Calculated properties

At the PW91 level, CsRb (P4/mmm) (+2% biaxial strain in the (100) plane) shows a DOS near EF (about ±0.2 eV) of 0.992 states/eV per atom, a mean magnitude of the group velocity on the Fermi surface of 4.600 10⁵ m/s, a strain energy of 1.169 meV/atom and an average in-plane stress (σxx + σyy)/2 (tensile > 0) of 0.102 GPa.